Compound & Symmetry & Method & Enthalpy of formation [eV/atom] & measured \\
\hline
WIr$_{5}$Al$_{4}$ & P4/mmm & MACE-MPA-0 (machine-learned potential) & -0.80 & - \\
Mg$_{2}$Ga & R32 & MACE-MPA-0 (machine-learned potential) & -0.07 & Mg2Ga (P-62c): formation enthalpy -27.2 kJ/mol, or -0.0941 eV/atom (derived from measured fusion and liquid mixing enthalpies, fusion and mixing calorimetry) \\